compound & space group & case & method & remark & calculated band gap [eV] \\
\hline
Zr$_6$RuSe$_2$ & No. 189 & - & hybrid DFT (HSE06) & - & 0.00 \\
(110)-oriented MgNbZn$_2$ surface & No. 123 & thickness t = 8.3 Å & DFT (LDA) & - & 0.00 \\
RbPO3 & P21/c & (100) surface, 11.9 Å film & r2SCAN+D3(BJ)-ATM & - & 5.81 \\
Y$_5$Sc$_3$P$_8$ & No. 166 & - & mBJ & - & 0.00 \\
sodium strontium orthoborate & No. 12 & - & GW (G0W0@r2SCAN) & - & 6.50 \\
(010)-oriented caesium ozonide surface & No. 14 & thickness t = 9.0 Å & hybrid DFT (HSE06) & doubtful: the cell's symmetry or starting geometry may have kept it from a lower structure & 0.00 \\
CsNdS2 & R-3m & (11-20) surface, 4.2 Å film & HLE17 & - & 0.59 \\
BaMgO$_2$ & No. 152 & - & DFT (r2SCAN) & - & 3.78 \\